{"compound": "monoclinic ZrO₂", "system": "technetium substitutional on zirconium, charge -3, spin 1, about C1 symmetry, nucleus: Zr with 7 O at 2.05 to 2.29 Å, 3.19 Å from the atom with the most spin", "method": "r2SCAN on HSE06 geometries", "remark": "hardly checked against measurements for such a metal; this charge is never the stable one; the ground state is unsure; the isotropic part is numerically unsure by about 3 MHz; the isotropic part lacks core polarization; in a test radical the isotropic part was over 25% off the all-electron value", "⁹¹Zr isotropic hyperfine coupling constant [MHz]": -5.69}